Calculated properties

1. Hf2S2TeSe, sheet: DFT (r2SCAN) valence band maximum below the vacuum level 5.49 eV
2. HSnPO3 [Cc], nanosheet, 2-layer slab: rev-vdW-DF2 valence band maximum below the vacuum level 6.19 eV
3. ordered Hf0.6Zr0.4S2 [C2/m], nanosheet, 1-layer-thick film: rSCAN valence band maximum below the vacuum level 6.74 eV
4. BiSb3SeTe5, nanosheet: PBE+D4+SOC valence band maximum below the vacuum level 4.87 eV
5. beta-BeO(1 0 0) slab, film 11.5 angstroms in thickness: HSEsol valence band maximum below the vacuum level 8.16 eV
6. AlN, sheet: DFT (LDA) valence band maximum below the vacuum level 5.58 eV
7. InAlSe3(11-20) slab [R3c], film 6.6 angstroms in thickness: DFT-PBEsol valence band maximum below the vacuum level 5.66 eV
8. ordered ZnS0.8Se0.2(1 0 0) slab [Imm2], film 5.7 angstroms in thickness: DFT (r2SCAN) valence band maximum below the vacuum level 6.18 eV
9. ordered Mg0.5Zn0.5O(0 1 0) slab [Pmc2_1], film 11.2 angstroms in thickness: DFT (LDA) valence band maximum below the vacuum level 5.50 eV
10. InN(11-20) slab, film 3.6 angstroms in thickness: DFT-PBEsol valence band maximum below the vacuum level 5.54 eV
11. InAlSb2 [P3m1], (11-20) surface, 8.9 Å film: revPBE valence band maximum below the vacuum level 4.69 eV
12. MgMnZn2Cl8, nanosheet: DFT-PBE valence band maximum below the vacuum level 6.40 eV
13. Li2NbBiO6(11-20) slab [R-3], film 7.8 angstroms in thickness: HSE06@PBE valence band maximum below the vacuum level 8.34 eV
14. Mg2ZnO3(0 1 0) slab [C2/m], film 13.6 angstroms in thickness: PBE+D3(BJ) valence band maximum below the vacuum level 5.28 eV
15. ordered TiCl1.5Br1.5 [Cm], nanosheet, 1-layer-thick film: PBE+D3(BJ) (remark: doubtful) valence band maximum below the vacuum level 5.14 eV
16. PbSe [Cmcm], nanosheet, 1-layer-thick film: HSE06@PBE valence band maximum below the vacuum level 4.74 eV